| Formula | Method | Nearest-neighbour distance to Ir at the saddle point for the most facile hop [Å] | Height above the topmost atom of the clean surface at the saddle point of the lowest-barrier hop [Å] | QTAIM (Bader) charge at the saddle point of the lowest-barrier hop [e] | Absolute Hirshfeld spin moment of the adatom at the saddle point of the easiest hop [Bohr magnetons] |
|---|---|---|---|---|---|
| Cu/Ir(110) (single adatom) | GGA-PBEsol | 2.40 | 1.32 | 0.24 | 0.00 |